With r2SCAN+rVV10 shifted to the HSE06 gap, we obtain for SrLaAgTe3 in Pnma a calculated energy difference ΔE (absorption onset minus band gap) of 0.38 eV, a direct-transition absorption onset at α = 10 × 10⁴ cm⁻¹ of 2.87 eV, an α$_{direct}$ at λ = 589 nm of 1.6 per μm and an ideal solar conversion efficiency of a 0.5 micron thick PV cell without phonon-assisted absorption of 17.8 %.
Calculations on Au2ScO4 in C2/c with HSE yield a calculated E$_{g}$ (direct) of 1.84 eV and a calculated E$_{g}$^SOC of 1.75 eV.
Calculations on Zn$_{8}$Cu$_{4}$La in No. 139 with r²SCAN yield a spectral reflectance R(λ) at 450 nm of 64 %, a spectral reflectance R(λ) at 550 nm of 66 %, a spectral reflectance R(λ) at 633 nm of 65 % and a spectral reflectance R(λ) at 650 nm of 65 %.
With r²SCAN, we obtain for InPd$_{2}$Mg in No. 63 a per-atom electron population of the occupied Pd(4d) states of 9.5, a normalized first moment of the occupied Pd 4d projected density of states about E$_{F}$ of -3.23 eV, a per-atom electron population of the occupied In(5s) states of 1.2, a normalized first moment of the occupied In 5s projected density of states about E$_{F}$ of -6.48 eV, a per-atom electron population of the occupied In(5p) states of 2.4 and a normalized first moment of the occupied In 5p projected density of states about E$_{F}$ of -3.38 eV.
Calculations on AuCaF$_{6}$ in No. 2 with HSE yield a calculated E$_{gap}$ of 2.52 eV.
With HSE, we obtain for AlCu$_{7}$Se$_{8}$ in No. 5 a calculated E$_{gap}$ of 0.00 eV.
Calculations on LaTi2Zn9 in R-3m with r²SCAN yield a per-atom electron population of the occupied Zn(3d) states of 10 and a normalized first moment of the occupied Zn 3d projected density of states about E$_{F}$ of -7.60 eV.
Calculations on Al$_{2}$Ag$_{4}$Sc$_{3}$ in No. 12 with r²SCAN yield an imaginary part of the interband dielectric function at 0.5 eV of 82, an imaginary part of the interband dielectric function at 0.75 eV of 45, an imaginary part of the interband dielectric function at 1 eV of 34, an imaginary part of the interband dielectric function at 1.25 eV of 25, an imaginary part of the interband dielectric function at 1.5 eV of 19 and an imaginary part of the interband dielectric function at 2 eV of 12.